First-principles data

Within PET-MAD-S 1.6+D3(BJ) (machine-learned potential), GaSe (space group C2/m) (on the lattice of GaTe) (remark: without LO-TO splitting) is found to have a highest zone-center phonon frequency of 298 cm⁻¹. As measured, unstrained GaSe (ε, P-6m2) has a highest zone-centre phonon of 307.8 cm⁻¹ (single crystal, 298 K, A1', highest Raman-active mode, Raman scattering).
MgAl3O (space group Pm-3m, No. 221) was studied in r2SCAN meta-GGA (remark: without LO-TO splitting), where its highest zone-center phonon frequency equals 261 cm⁻¹.